First-principles data

Within r2SCAN meta-GGA, CuPd5Mg3 (I4mm, no. 107) is found to have a shear modulus of 47 GPa and a Young's modulus of 124 GPa. Au3Rb4Br (P4/mmm, no. 123) was studied in G0W0 with the Bethe-Salpeter equation (from r2SCAN), where its energy of the lowest direct exciton by G0W0 and the Bethe-Salpeter equation equals 3.12 eV and its computed binding energy of the exciton that the optical gap counts equals 0.35 eV.